Computed values

PuRu(110) surface (Pm-3m), 9.4 Å thin film / DFT (PBEsol) (remark: doubtful) / D(E) averaged from about 0.2 eV below to about 0.2 eV above E_F: 2.805 states/eV per atom / spin polarisation in the vicinity of the Fermi level: 74.12 % / highest spin magnetic moment among all atomic sites: 4.810 μB
Sc2Co3Al, film, in (10-10) orientation,, film thickness ~9 Å, plane indexed on the ordered lattice, Ir replacing the outermost Co atoms / HSE12s / D(E) averaged from about 0.2 eV below to about 0.2 eV above E_F: 0.465 states/eV per atom / spin polarisation in the vicinity of the Fermi level: 13.13 % / highest spin magnetic moment among all atomic sites: 2.144 μB
TiMnO4 (P21/c), Vac_Ti^0 defect, 36-atom simulation cell / rMS-RPBEl / total spin moment m_s of the cell: 4 μB / highest spin magnetic moment among all atomic sites: 2.626 μB
Cu2MoCl6, Vac_Cl^0 defect in a sheet, 36-atom simulation cell / DFT (PBEsol) (remark: doubtful) / work function Φ: 5.50 eV
Hf3ZrO (P1) / r2SCAN meta-GGA / a-axis lattice constant: 5.627 Å / unit cell dimension b: 6.054 Å / c: 6.054 Å
SrNi2Ge2(101) surface (I4/mmm), 7.6 Å thin film / r2SCAN meta-GGA / D(E) averaged from about 0.2 eV below to about 0.2 eV above E_F: 0.571 states/eV per atom
InSb2O4Br (P4/mmm) / TM / computed width of the largest electronic gap close to E_F: 0.939 eV / computed energy separation between the highest filled and lowest empty states: 0.939 eV
CsLiI2(100) surface (Immm), 11.7 Å thin film / HSE06 hybrid DFT / valence band maximum below the vacuum level: 6.20 eV
W7Ni6(10-11) surface (R-3m), 4.1 Å thin film / DFT (PBEsol) / work function Φ: 4.71 eV
kesterite Cu2ZnGeS4 (I-4), In substituting for Zn, 1 in 4 / DFT-LDA (remark: doubtful: it includes the strain energy of another functional's geometry) / energy of substitution: 1.12 eV
Ni2AuZn (P4/mmm), Zn_Au^0 defect, 32-atom simulation cell / r2SCAN meta-GGA / D(E) averaged from about 0.4 eV below to about 0.4 eV above E_F: 0.750 states/eV per atom / spin polarisation in the vicinity of the Fermi level: -47.69 % / total spin moment m_s of the cell: 4.58 μB / highest spin magnetic moment among all atomic sites: 0.348 μB
IrCoGe4(101) surface (P4/mmm), 6.6 Å thin film / r2SCAN meta-GGA / ⟨d_NN⟩: 2.424 Å / slab thickness between the outermost nuclei: 4.860 Å / shortest interatomic distance d_min: 2.386 Å
ScPt6Al (P4/mmm), B_i^0 defect, vs. pure elements, 32 atoms/cell / MACE-MPA-0 (machine-learned potential) / formation energy: -0.18 eV
Pd3Se4 (R-3m) / optB88-vdW / D(E) averaged from about 0.4 eV below to about 0.4 eV above E_F: 0.401 states/eV per atom
Ca2Pd6Ge3(10-10) surface (P-62m), 6.3 Å thin film / r2SCAN meta-GGA / ⟨d_NN⟩: 2.529 Å / slab thickness between the outermost nuclei: 4.823 Å / shortest interatomic distance d_min: 2.403 Å
ScCuIn (P63/mmc), Y_Sc defect, 1 out of 12 / DFT (PBEsol) / energy of substitution: 0.03 eV
In2Ga3Sb5(100) surface (I-4m2), 4.4 Å thin film / HSE06 hybrid DFT / γ_surf: 0.38 J/m^2
FeCo4Ni8 (C2/m) / AM05 (remark: doubtful: it includes the strain energy of another functional's geometry) / ΔE_f: -0.01 eV per atom
In2Al2AsSb3 (P1), neutral Al-on-As antisite, 32-atom cell, from the pure elements / rev-vdW-DF2 (remark: doubtful: it includes the strain energy of another functional's geometry) / formation energy: 2.09 eV
TaNb6Mo2(100) surface (C2/m), 4.9 Å thin film / r2SCAN+SOC (remark: doubtful: it includes the strain energy of another functional's geometry) / γ_surf: 2.82 J/m^2
Ti6In2N(111) surface (Fm-3m), 4.8 Å thin film / PBEsol+DMFT / long-time d-shell moment in the paramagnet (maximum over sites): 0.396 μB / maximum equal-time d-shell moment: 1.672 μB / quasiparticle mass enhancement factor m*/m_b: 1.393
Cu2Al2STe3 (C2) / DFT (PBEsol) / average electron effective mass: 0.16 m0
Sc2TeSe(11-20) surface (P63/mmc), 3.9 Å thin film / HSE06 hybrid DFT / D(E) averaged from about 0.4 eV below to about 0.4 eV above E_F: 0.566 states/eV per atom
RuNi3Al4 (Cmmm), Ir_Ru defect, 1 out of 4 / SevenNet-l3i5 (machine-learned potential) / energy of substitution: -0.36 eV